DFT results

formula & space group & functional & result \\
\hline
SrV2O6 & #62 & r2SCAN meta-GGA & stiffness coefficient c44 58.0 GPa; stiffness coefficient c55 32.5 GPa; stiffness coefficient c66 58.9 GPa \\
Ca11Si4O18S & #139 & r2SCAN meta-GGA & ∂E_g/∂p 26.2 meV/GPa; calculated band gap volume deformation potential -2.85 eV; calculated dE_g^dir/d ln V -2.85 eV; bulk modulus −V(∂P/∂V) 109 GPa \\
CaPd4B & #62 & r2SCAN meta-GGA & heat of formation -0.56 eV atom⁻¹ \\
Y4Pd15In & #123 & r2SCAN meta-GGA & number of electrons in occupied 4d states per Y atom 2.0; yttrium 4d band centre (filled states only, Fermi level at zero) -2.74 eV; number of electrons in occupied 4d states per Pd atom 9.4; palladium 4d band centre (filled states only, Fermi level at zero) -2.51 eV; number of electrons in occupied 5s states per In atom 1.2; indium 5s band centre (filled states only, Fermi level at zero) -5.53 eV \\
ScW6Mo5 & #71 & r2SCAN meta-GGA & cell volume per atom 16.0 Å3/atom \\
KAgHfSeS2 & #11 & r2SCAN meta-GGA & electron effective mass m_e* along the b direction 0.38 m_e; conduction-band effective mass at 4° from the a axis 1.4 m_e; electron mass 4° off the ab-plane normal 12 m_e \\
V6CrNi & #65 & r2SCAN meta-GGA & stiffness coefficient c11 332 GPa; stiffness coefficient c12 129 GPa; stiffness coefficient c13 139 GPa; stiffness coefficient c22 262 GPa; stiffness coefficient c23 195 GPa; stiffness coefficient c33 275 GPa \\
SrRu2Al9 & P6/mmm & r2SCAN meta-GGA & mean imaginary part of the interband dielectric function from 800 to 2500 nm 22 \\
Ca3YbSb3 & #9 & r²SCAN+rVV10 & cell volume per atom 29.3 Å3/atom \\
LaCu3Fe4O12 & Im-3 & r²SCAN+U & mean La Bader volume 15.9 Å^3; mean Cu Bader volume 9.0 Å^3; mean Fe Bader volume 7.3 Å^3; mean O Bader volume 11.0 Å^3 \\
Ag7S2ClF2 & Imm2 & r²SCAN shifted to the HSE06 gap & calculated absorption edge offset above E_g 0.71 eV; photon energy at which the direct absorption coefficient reaches 10 μm⁻¹ 2.85 eV; direct-transition absorption coefficient α(589 nm) 3.6 per μm; ideal PCE at 0.5 μm absorber thickness (direct transitions only) 12.5 % \\
Mg6ZnCrO8 & P4/mmm & r²SCAN+U & maximum sphere-projected spin moment 3.20 μ_B \\